First-principles data

DFT-r2SCAN run on YPd6Zn5 [Cmmm] finished: average Bader charge of Y = 1.69 e, average Bader charge of Pd = -0.59 e, average Bader charge of Zn = 0.37 e
DFT-HSE06 run on Rb4NpPu3Te8 [R-3m, No. 166] finished: computed bandgap = 1.81 eV